Computed values

| Formula | Symmetry | System | Theory | Result | expt. |
|---|---|---|---|---|---|
| AlFe3H4O8 | Pm, no. 6 | - | r²SCAN+U | formation energy -1.75 eV per atom | - |
| CsFeP | P4/nmm, no. 129 | double counting: fixed, kelvin: 600 | PBEsol+DMFT at 600 K with a fixed double counting, paramagnetic | paramagnet's gap by DMFT 0.0 eV; mass enhancement by DMFT 1.8; electronic heat capacity coefficient γ by DMFT, per formula unit 14.4 mJ/(mol K²); paramagnet's largest lasting local moment along one axis by DMFT 0.9 μB; largest instantaneous local moment along one axis by DMFT 2.00 μB | - |
| ScTaAlC | P63mc | - | PBE | formation energy -0.57 eV per atom | - |
| BaPdSbSn2 | I4mm, no. 107 | - | r2SCAN | net magnetic moment 0.00 μB per atom | - |
| Pa2VO6 | C2/c | - | r2SCAN | volume 12.4 Å³ per atom | - |
| Cl6Rb2V | I4/mmm, no. 139 | - | PBE | volume 29.5 Å³ per atom | - |
| FeO6Ti2 | P4_2/mnm, no. 136 | - | r²SCAN+U | calculated band gap 0.65 eV | - |
| O5Sb2 | C2/c, no. 15 | - | r2SCAN | formation energy -1.22 eV per atom | O5Sb2 (cubic): formation enthalpy -234.4 kcal/mol, or -1.452 eV/atom (298 K) |
| Cl8Mg3Na2 | R-3m, no. 166 | - | HSE06 | calculated least direct gap 6.73 eV | - |
| CuGa2Se3Cl | Cm | - | r²SCAN+rVV10 | volume 23.6 Å³ per atom | - |
| AuCrSe2 | P6_3/mmc, no. 194 | - | r2SCAN | volume 22.5 Å³ per atom | - |
| fergusonite O4TaY | C2/c, no. 15 | - | DD-r²SCANH with spin-orbit coupling | excess of the least direct gap over the band gap by DD-r2SCANH 0.17 eV | - |
| BeMg2P2 | P-4m2, no. 115 | - | LAK | net magnetic moment 0.00 μB per atom | - |
| CuIK2O6 | R3, no. 146 | - | r2SCAN | calculated band gap 1.30 eV | - |
| stannite CdCu2SiTe4 | - | - | r2SCAN | formation energy -0.23 eV per atom | - |
| Cs2Sn2S5 | C2/c | - | r²SCAN+rVV10 | formation energy -0.92 eV per atom | - |
| BaHg3Tl | I-4m2, no. 119 | - | r2SCAN | formation energy -0.39 eV per atom | - |
| CuRb2S4Ta | C2, no. 5 | - | an optimally tuned hybrid (PBE-based) | tuned share of exact exchange at short range 28.0 %; spread of the Wannier function that it's tuned on 2.29 Å² | - |
| AgCl5Fe | P-1, no. 2 | element: Fe | r²SCAN+rVV10, calibrated | isomer shift of ⁵⁷Fe 0.29 mm/s | - |
| Hg7K2 | P-3m1, no. 164 | - | r2SCAN | formation energy -0.25 eV per atom | - |
| BaO6P2 | Pc, no. 7 | - | r2SCAN | energy above competing phases 32 meV/atom | - |
| α-MnO4S | - | - | r2SCAN | calculated least direct gap 3.76 eV | - |
| F4MnRb | P4/mbm, no. 127 | - | PBE | net magnetic moment 0.67 μB per atom | - |
| Na2CdSiS4 | Pmn21 | - | r2SCAN | formation energy -1.06 eV per atom | - |
| wurtzite BeO | P63mc | - | an optimally tuned hybrid (PBE-based) | calculated excess of the least direct gap over the band gap, by the optimally tuned hybrid 0.00 eV; tuned share of exact exchange at short range 36.6 %; spread of the Wannier function that it's tuned on 0.82 Å² | - |
| KLaO6Tc2 | Cmmm, no. 65 | - | r2SCAN | formation energy -2.33 eV per atom | - |
| BNi6P2 | I4/mmm, no. 139 | - | r2SCAN | volume 10.9 Å³ per atom | - |
| HfSCl | Pmmn | - | r2SCAN | volume 22.6 Å³ per atom | - |
| TlC4Cl | P1 | - | r²SCAN+rVV10 | formation energy -0.34 eV per atom | - |
| OPb | Cmce, no. 64 | - | rev-vdW-DF2 | density 8.26 g/cm³; energy above competing phases 29 meV/atom | OPb (phase not stated): density 9.53 g/cm³ (specific gravity; yellow lead oxide, sold as litharge) |
| NiPtF6 | R-3 | - | r2SCAN | calculated band gap 2.18 eV | - |
| full-Heusler GeRu2Ti | - | - | PBE | formation energy -0.68 eV per atom | - |